| Compound | Space group | Case | Theory | Quadrupole coupling eQVzz/h of ⁶⁹Ga [MHz] | Net spin on the atom (in its Voronoi cell) [electrons] |
|---|---|---|---|---|---|
| wurtzite gallium nitride | - | gallium vacancy next to fluorine at an interstitial site, charge -1, spin 1/2, about C1 symmetry, nucleus: Ga with 4 N at 1.91 to 1.96 Å, 1.91 Å from the atom with the most spin | DD-PBE0 on HSE06 geometries | 14.8 | -0.004 |
| β-gallium oxide | - | nitrogen atom occupying an oxygen lattice site, charge 0, spin 1/2, on the O site with 3 Ga at a mean 1.87 Å, about Cs symmetry, nucleus: Ga with 3 O at 1.84 to 1.87 Å and 1 N at 1.88 Å, 1.88 Å from the atom with the most spin, mean of 2 alike | PBEsol on HSE06 geometries | 16.0 | 0.001 |
| monoclinic InGaZnO4 (IGZO) | P2/m | manganese atom occupying a gallium lattice site, Ga and Zn ordered in rows, charge +1, spin 3/2, about Cs symmetry, nucleus: Ga with 5 O at 1.86 to 2.17 Å, 3.36 Å from the atom with the most spin, mean of 2 alike | PBEsol on HSE06 geometries | 9.51 | 0.010 |